Simulation summary

PbCu$_{2}$O$_{2}$ (C2/c), (001) plane strained biaxially by -1.5% / DFT-PBE / E$_{strain}$ 1.934 meV per atom / average in-plane stress (tensile positive) -0.936 GPa
SiC (P63/mmc) / GFN1-xTB (tight binding) / ΔE relative to P63mc 853.9 meV per atom